gaseous CF3CHO, name: trifluoroacetaldehyde / B2GP-PLYP-D3(BJ)//ωB97X-D3(BJ) / vertical ionization energy: 11.69 eV / adiabatic ionization energy: 11.12 eV / adiabatic electron affinity: 0.46 eV
gaseous SiF3(StBu), name: (tert-butanethiolato)trifluorosilane / r²SCAN-D4//ωB97X-D3(BJ) (remark: not checked against measurements) / vertical ionization energy: 9.59 eV / adiabatic ionization energy: 9.18 eV / adiabatic electron affinity (the anion is in loosely held pieces): 1.15 eV / anion vertical detachment energy (the anion is in loosely held pieces): 3.35 eV
gaseous SiF3(NEt2), name: (diethylamino)trifluorosilane / PBE0-D3(BJ)//ωB97X-D3(BJ) (remark: not checked against measurements) / vertical ionization energy: 9.07 eV / adiabatic ionization energy: 8.52 eV
gaseous ZrCl4(py), name: tetrachloro(pyridine)zirconium / B2GP-PLYP-D3(BJ)//ωB97X-D3(BJ) (remark: not checked against measurements) / vertical ionization energy: 10.55 eV / adiabatic ionization energy: 9.49 eV / vertical electron affinity: 0.86 eV / adiabatic electron affinity: 1.36 eV / anion vertical detachment energy: 2.07 eV